TPSS predicts that a (010) slab of Ge$_{2}$STe (space group Cm) (d$_{slab}$ = 11.9 Å) has a CBM depth below vacuum of 4.0 eV.
PBE gives a (001) slab of SrCaGe (space group Pnma) (d$_{slab}$ = 4.6 Å) a CBM depth below vacuum of 2.2 eV.